First-principles data

rev-vdW-DF2 gives trigonal Si8C7Ge [P3m1] (at 1 GPa) a lattice parameter a of 3.061 Å, a lattice parameter c of 23.31 Å, a mass density of 3.348 g/cm^3, a mean nearest-neighbour (NN) spacing of 1.919 Å, a shortest bond length from Ge to its first coordination sphere of 2.497 Å and a longest Ge–X distance (X = first-shell neighbor) of 2.497 Å.
GW (G0W0@PBE) gives tetragonal PbTiO3 [P4mm] a calculated energy gap of 3.49 eV.
PBE gives rhombohedral RuFeO3 [R3m] an average volume per atom of 12.8 Å3/atom.
PBEsol predicts that Ge3C5 [P-43m] has a bulk elastic modulus of 225 GPa.
GFN1-xTB (tight binding) gives tetragonal ordered Si0.5Ge0.5 [I-4m2] a calculated energy gap of 0.22 eV. Experimentally, Si0.5Ge0.5 (alloy, amorphous) has an optical gap of 1.45 eV (film, hydrogenated a-Si,Ge:H, about 50 at.% Ge, glow discharge, Tauc plot).
PBE predicts that BaCoSi [P21/c] has a formation energy per atom of -0.14 eV atom⁻¹.
PBEsol gives Sn2SiGeSe8 [Pmmm] an average volume per atom of 24.9 Å3/atom.
MACE-MPA-0 (machine-learned potential) gives tetragonal AuAgZn2 [P4/mmm] a shear modulus (VRH average) of 18.86 GPa, a Young's modulus (Voigt–Reuss–Hill average) of 53.07 GPa, a Poisson's ratio (Hill) of 0.407, a polycrystalline longitudinal sound velocity of 3.272 km s⁻¹, a transverse wave speed cT in a polycrystalline solid of 1.295 km s⁻¹ and a Debye temperature (elastic) of 173.1 K.
TPSS gives hexagonal RuMoN2 [P-6m2] (on the lattice of TiMoN2) a calculated energy gap of 0.00 eV.
LAK gives t-Se (+2% biaxial strain in the (0001) plane) a conduction-band effective mass of 0.29 m₀.
MEAM (force field) predicts that hexagonal MoPt [P-6m2] (-3% biaxial strain in the (0001) plane) has an E_strained − E_unstrained of 51.20 meV per atom and an average in-plane stress (tensile positive) of -17.49 GPa.
PW91 predicts that rhombohedral Ti2Pt2GeSi [R3m] (+2% biaxial strain in the (11-20) plane, other dimensions held) has a mh* (harmonic average over directions) of 0.687 m₀.
rev-vdW-DF2 predicts that monoclinic ordered Bi2Se1.5Te1.5 [P2/m] has a formation energy per atom of -0.32 eV atom⁻¹.
HSE06@PBE predicts that orthorhombic GeSi2O6 [C222] (+2% biaxial strain in the (010) plane) has a calculated direct band gap of 6.501 eV.
PET-OMAD-S (machine-learned potential) predicts that tetragonal MoGeSi [I4mm] (+3% uniaxial strain along [110]) has an E_strained − E_unstrained of 13.30 meV per atom and a uniaxial normal stress (compression negative) of 9.871 GPa.
vdW-DF-C09 predicts that cubic perovskite SrSnO3 has a formation energy per atom of -2.39 eV atom⁻¹.
PBE predicts that orthorhombic Sr2HfTiO6 [Amm2] (-1% uniaxial strain along [010]) has a lattice parameter a of 8.019 Å, a unit-cell edge length b of 5.708 Å, a lattice parameter c of 5.835 Å, a mass density of 6.188 g/cm^3, a mean nearest-neighbour (NN) spacing of 2.087 Å and a shortest bond length from O to its first coordination sphere of 1.858 Å.
r²SCAN gives monoclinic ordered TiSi0.5Ge0.5 [C2/m] (+2% biaxial strain in the (001) plane) a density of states within about 0.2 eV of the Fermi energy of 0.547 states/eV per atom, an E_strained − E_unstrained of 8.332 meV per atom and an average in-plane stress (tensile positive) of 4.440 GPa.
MACE-MPA-0 (machine-learned potential) gives Co2IrSi6 [Immm] a formation energy per atom of -0.48 eV atom⁻¹.
r²SCAN predicts that C54 TiSi2 [Fddd] (at 2.5 GPa) has a density of states within about 0.2 eV of the Fermi energy of 0.337 states/eV per atom.
r²SCAN predicts that trigonal Mg2Cd4S3Se3 [P3m1] has a conduction-band effective mass of 0.18 m₀.
PBEsol predicts that trigonal Ga5AlN5P [P3m1] (+0.75% shear strain between [1-100] and [11-20]) has a calculated energy gap of 0.00 eV.
rVV10 predicts that alpha-BeCl2 (remark: doubtful: the result may have an error that comes from the set-up or the analysis) has a conduction-band effective mass of 0.50 m₀.
PBE predicts that rhombohedral Pb2ZrSnO6 [R3m] (remark: doubtful: it includes the strain energy of another functional's geometry) has a formation energy per atom of -1.89 eV atom⁻¹.